First-principles data

When ordered Ba3Mo0.5W0.5O6 (space group R-3) ((10-10) plane strained biaxially by +2%, remaining dimensions unchanged) is calculated with HSE06, the computed band gap is 3.9 eV.

When Na2SrSe2 (space group P-3m1) (-1% isotropic strain within the (11-20) plane) is calculated with mTASK, the computed band gap is 5.5 eV.

We ran HSE06+D3(BJ) on W4Te3 (space group R-3m) and found that its computed band gap is 0.0 eV.

When LaAlSe2 (space group Cm) is calculated with HSE06, the computed band gap is 0.7 eV.